Simulation summary

formula, space group, method, CIELAB lightness, color coordinate a*, b*, C*ab
ReNbSi, #189, r2SCAN, 79, -4, 1, 4
La4ON3, #65, r2SCAN, 46, -3, -7, 8
Cu2YGeSi, #107, r2SCAN, 75, 4, 0.00, 4
InAu5K3, #74, r2SCAN, 78, 1, 1, 1
BiSn2Au, #63, r2SCAN+rVV10, 90, -2, 1, 2
Zn4Pt3MgSr2, #115, r2SCAN, 84, 0.00, 10, 10
Zn3Ir2Y2, #12, r2SCAN, 78, 2, 5, 6
ScHCl, #166, r2SCAN+rVV10, 63, 9, -12, 15
TiTa4W5, P4/mmm, r2SCAN, 75, 3, 0.00, 3
InNi2P, #59, r2SCAN, 79, -2, 5, 5
PdCo2La4, #122, r2SCAN, 82, 0.00, 3, 3
ordered YPd2Ga1.5Al0.5, #115, r2SCAN, 80, 5, 17, 18
AuNaCs, #139, r2SCAN, 50, 38, -12, 39
InCuRh2, #225, r2SCAN, 80, -1, 1, 1
fcc Ir, Fm-3m, r2SCAN, 89, 1, -1, 1
ThRh, Cmcm, r2SCAN, 79, 0.00, 3, 3
Ru3NiAs6P2, #10, r2SCAN, 73, -1, 0.00, 1
CuPd3Ca2Ge4, #115, r2SCAN, 85, -2, 18, 18
Be9Nb2Hf, #166, r2SCAN, 77, 2, 2, 3
RhY4Se3, #65, r2SCAN, 63, -9, -3, 10
BeY4I5, #12, r2SCAN+rVV10, 54, 2, 0.00, 2
Ti6O2N, #58, r2SCAN, 76, 0.00, 3, 3
GaCuBaGe2, #119, r2SCAN, 79, -2, 3, 3
Cu4NiHf, #216, r2SCAN, 83, -5, 18, 19